Simulation summary

MgP$_2$ in Pna2$_1$ | r2SCAN | nearest neighbours (P–P): 2.17 Å | nearest neighbours (Mg–P): 2.55 Å
Mn$_4$GaSe$_8$ in F$\bar{4}$3m | r2SCAN | band centre from the Fermi level (filled shells, Se 4p): -3.28 eV
La$_2$SnS$_5$ in Pbam | r2SCAN | field gradient Vzz (La): 6.66 ×10²¹ V/m² | field gradient's asymmetry (La): 0.20 | quadrupole coupling size (La): 33.2 MHz | highest NQR line (La): 7.08 MHz | field gradient Vzz (Sn): 4.27 ×10²¹ V/m² | field gradient's asymmetry (Sn): 0.55
Rb2Ag2BaCl6 in C2/m | r2SCAN+rVV10 | electron effective mass: 0.50 electron masses
MgAg$_6$Zn$_{12}$ in R$\bar{3}$m | r2SCAN | width of hyperbolic range: 0.00 eV | mean interband ε2 from 800 to 2500 nm: 43
Sr$_2$AgSn$_3$ in Fmmm | r2SCAN | mean Bader charge (Sr): 1.42 e | mean Bader charge (Ag): -0.62 e | mean Bader charge (Sn): -0.74 e
La6N5 in C2/m | r2SCAN | plasma frequency: 3.18 eV | rms Fermi velocity: 5.05 ×10⁵ m/s | resistivity times mean free path: 25.5 ×10⁻¹⁶ Ω m² | lowest plasma frequency: 2.83 eV | highest plasma frequency: 3.39 eV | resistivity times mean free path along best axis: 21.9 ×10⁻¹⁶ Ω m²
LaScO2Se in Cmcm | r2SCAN shifted to the HSE06 gap | refractive index at 589 nm (along a): 2.64 | refractive index at 589 nm (along b): 2.36 | refractive index at 589 nm (along c): 2.65
PuOCl$_2$ in Immm | r2SCAN+rVV10 | mean Bader basin volume (Pu): 18.1 Å³ | mean Bader basin volume (O): 16.7 Å³ | mean Bader basin volume (Cl): 29.6 Å³
YFeNi$_4$ in Cmmm | r2SCAN | resistivity times mean free path along worst axis: 14.1 ×10⁻¹⁶ Ω m² | spin polarisation of current: 32 %
Ta5NbRh2 in P-4m2 | r2SCAN | formation energy: -0.36 eV per atom
La$_3$Co$_7$Pt$_2$ in R$\bar{3}$m | r2SCAN | nearest neighbours (Co–Co): 2.52 Å | nearest neighbours (Co–Pt): 2.62 Å | nearest neighbours (La–Pt): 2.95 Å | nearest neighbours (La–Co): 2.98 Å
BiInTe in Pnma | r2SCAN+rVV10 | electrons per atom (filled shells, In 5p): 1.7 | electrons per atom (filled shells, Te 5s): 1.7 | band centre from the valence band top (filled shells, Te 5s): -11.20 eV | electrons per atom (filled shells, Te 5p): 4.3 | band centre from the valence band top (filled shells, Te 5p): -2.70 eV
SrRhSn5 in P4/mmm | r2SCAN | formation energy: -0.35 eV per atom
ErMn$_2$Si$_2$ in I4/mmm | r2SCAN | states at the Fermi level per eV per atom of its element (Er 5d): 0.30 | states at the Fermi level per eV per atom of its element (Mn 3d): 0.59 | states at the Fermi level per eV per atom of its element (Si 3p): 0.10
Mg2CoV2O8 in Cmce | r2SCAN+U | nearest neighbours (V–O): 1.70 Å | nearest neighbours (Mg–O): 2.02 Å | nearest neighbours (Co–O): 2.05 Å
Na$_2$RhO$_2$F in P$\bar{3}$m1 | r2SCAN | electron density of states mass: 6.7 m_e | effective density of conduction states at 300 K: 4.3e+20 per cm³ | distance to the next conduction band: 0.22 eV | hole mass: 9.2 m_e | hole density of states mass: 19 m_e | effective density of valence states at 300 K: 2e+21 per cm³
Sc$_4$Pd$_3$Au$_2$ in C2/m | r2SCAN | mean Bader charge (Sc): 1.60 e | mean Bader charge (Pd): -1.15 e | mean Bader charge (Au): -1.48 e
Mg$_4$Ag$_3$Sn in R$\bar{3}$m | r2SCAN | resistivity times mean free path along worst axis: 12.8 ×10⁻¹⁶ Ω m²
Mg$_3$CdO$_4$ in Pmmm | r2SCAN | volume: 10.4 Å³ per atom
Sc2ZrCo2 in P4/mbm | r2SCAN | largest spin moment within a sphere: 1.02 μB | best other order less best altermagnet: -29 meV per magnetic atom
Rb$_2$HgCdCl$_6$ in I4/m | HSE06 | theoretical band gap: 2.33 eV
CoPdAs in P4/nmm | r2SCAN | shear modulus: 52.9 GPa | Young's modulus: 144 GPa | Poisson ratio: 0.36 | density: 9.71 g/cm³ | hydrostatic bulk modulus: 174 GPa | universal anisotropy index: 0.30
CrRuZn in I4mm | r2SCAN | mean spins with what they induce (Cr): 2.27 μB